Simulation summary

With HSE06, we obtain for a thallium vacancy (VTl) in TlBiTe2 in R-3m a transition level above valence band (0/-1) of 0.00 eV and a transition level below conduction band (0/-1) of 0.67 eV.
Calculations on O on P's site in CuP10 in P-1 (site 2i at 0.25 0.91 0.55) with DD-RSH-CAM yield a transition level above valence band (+1/-1) of 1.38 eV and a transition level below conduction band (+1/-1) of 0.35 eV.